Calculated properties

According to transition-state theory on rev-vdW-DF2//r2SCAN+rVV10, ZrCl4 adsorbed on clean W(110) (1.13 nm² surface unit cell, gas-phase pressure of 10 Pa) (remark: this method missed its lab check on desorption; the adsorbed molecule has a nearly broken bond) has a log10 of the equilibrium fractional coverage by the intact molecule at 250 °C, ignoring reactions of 0.0.